Simulation summary

Crystal	System	Method	Remark	Log10 of the desorption rate constant in s⁻¹ (200 °C)	Log10 of the desorption rate constant in s⁻¹ (300 °C)	Log10 of the desorption rate constant in s⁻¹ (400 °C)
CO adsorbed on the Ru(10-15) surface	-	detailed balance with unit sticking on optB88-vdW//rev-vdW-DF2	the same calculation in rev-vdW-DF2 missed its lab check on binding energies	-4.6	-0.9	1.7
CH3C(CH3)O adsorbed on the Mo(110) surface	-	detailed balance with unit sticking on r²SCAN+rVV10//rev-vdW-DF2	the same calculation in rev-vdW-DF2 missed its lab check on binding energies	-4.3	-0.3	2.4
Ir(hfac)(CO)2 adsorbed on Ir(211)	hfac: hexafluoroacetylacetonate	detailed balance with unit sticking on RPBE//rev-vdW-DF2	the same calculation in rev-vdW-DF2 missed its lab check on binding energies; some starts fell apart, so it may be short-lived	0.7	3.8	5.9
HBr on Si-terminated hexagonal MoSi2(10-11)	-	detailed balance with unit sticking on rev-vdW-DF2	this method missed its lab check on binding energies	11.6	12.0	12.2
CH2CHNH2 adsorbed on Al/Ni-terminated NiAl(110)	-	detailed balance with unit sticking on rev-vdW-DF2	this method missed its lab check on binding energies	9.4	10.8	11.8
CF4 adsorbed on the Rh(211) surface	-	detailed balance with unit sticking on r²SCAN+rVV10//rev-vdW-DF2	the same calculation in rev-vdW-DF2 missed its lab check on binding energies; the slab's lower magnetic state isn't used	12.1	12.4	12.6